At the r2SCAN+rVV10 level, BaAg2GeSe2S2 (C2) shows a number of 4p electrons per germanium atom in filled states of 2.2, a number of 4p electrons per selenium atom in filled states of 4.8, a barycentre of the filled part of the Se 4p band referenced to the valence band edge Ev of -3.27 eV, a number of 3p electrons per sulfur atom in filled states of 4.9 and a barycentre of the filled part of the S 3p band referenced to the valence band edge Ev of -3.67 eV.